Computed values

When Cd5HgZn2S8 (P3m1) is calculated with PET-OMAD-S (machine-learned potential), the lowest ω_opt(Γ) (< 0 if imaginary) is 19.06 cm-1, the κ_l,avg (300 K) is 2.757 W m⁻¹ K⁻¹, the phonon thermal conductivity κ_ph in the plane normal to c at 300 K is 3.265 W m⁻¹ K⁻¹, the κ_ph ∥ c at 300 K is 1.741 W m⁻¹ K⁻¹ and the lattice thermal conductivity (κ_xx + κ_yy + κ_zz)/3 at 300 K with one isotope per element is 2.820 W m⁻¹ K⁻¹.
When PtN₂O₂ (R3̄m, No. 166) is calculated with rVV10 (remark: doubtful: it relaxed to a cell whose proportions differ from the given one's by over 8%), the lowest ω_opt(Γ) (< 0 if imaginary) is 63.33 cm-1.